Simulation summary

formula	system	method	remark	trap energy ET − EV for the +2/+1 transition, with EV of 4H-SiC [eV]	ε(+2/+1) relative to the conduction band minimum of 4H-SiC, measured downward [eV]	thermodynamic charge-state transition energy (+2/+1) measured from the valence band top of amorphous SiO2 [eV]	Ec − E(+2/+1), amorphous SiO2 [eV]	trap energy ET − EV for the +1/0 transition, with EV of 4H-SiC [eV]	ε(+1/0) relative to the conduction band minimum of 4H-SiC, measured downward [eV]
vacancy on the Si site near the SiO2-on-4H-SiC(11-20) interface	in 4H-SiC, d = 6.8 Å from interface 1, site CN = 4 (C)	HSE06	one site in one model; the defect moves or rebonds away from this site; this method missed its lab check	1.20	1.93	3.58	3.89	2.12	1.01